Calculated properties

At the GGA-PBEsol level, hexagonal CrRu₂ (space group #194) shows an enthalpy of formation of 0.07 eV per atom. At the r²SCAN level, a neutral zinc interstitial (Znᵢ) in trigonal Cd₃Zn₅S₄Se₄ (space group #156) (cell size N_atoms = 48) shows a maximum host-atom displacement Δr_max of 0.239 Å. At the optB88-vdW level, tetragonal Sc₂PtPd (space group #123) shows a D(E) averaged from about 0.4 eV below to about 0.4 eV above E_F of 0.691 states/eV per atom. At the r2SCAN+D3(BJ)-ATM level, Hf3Ta2Ge3 (space group P63/mcm) shows a D(E) averaged from about 0.4 eV below to about 0.4 eV above E_F of 0.505 states/eV per atom.